Simulation summary

When corundum-type V2O3 (R-3c) is calculated with PBEsol, the density of electronic states g(E) within roughly 0.2 eV on either side of the Fermi level is 0.304 states/eV per atom, the spin polarization near E<sub>F</sub> is 23.07 % and the largest local magnetic moment (spin contribution) is 0.868 μ_B. In the lab, it shows an ordered moment of 1.2 μB (for V).
When orthorhombic Sn<sub>3</sub>Se<sub>4</sub> (Pbam) (using the Pb<sub>3</sub>Se<sub>4</sub> cell parameters) is calculated with HISS (remark: doubtful: it relaxed to a cell whose proportions differ from the given one's by over 8%), the calculated E<sub>gap</sub> is 0.55 eV.
We ran PBEsol on orthorhombic ScCN<sub>2</sub>F (Cmcm) and found that its polycrystalline transverse sound velocity is 3.662 km/s and its Debye temperature from elastic constants is 555.4 K.
We ran DD-PBE0 on Li2CdGeS2Se2 (C2) and found that its calculated E<sub>gap</sub> is 3.13 eV.
We ran HISS on rhombohedral ScMgS<sub>2</sub> (R-3m) and found that its Debye temperature from elastic constants is 559.0 K.
We ran PET-OMat-S (machine-learned potential) on CaMg3Bi2N6 (P1) and found that its incompressibility is 93 GPa.
When orthorhombic GaIn<sub>2</sub>BSb<sub>2</sub>As<sub>2</sub> (Pmm2) (using the In<sub>2</sub>GaBSb<sub>2</sub>P<sub>2</sub> cell parameters) is calculated with AM05, the density of electronic states g(E) within roughly 0.2 eV on either side of the Fermi level is 0.106 states/eV per atom.
When CaSc2Pt3 (P4/mmm) is calculated with PBEsol, the ρ(300 K) is 9.2 μΩ cm.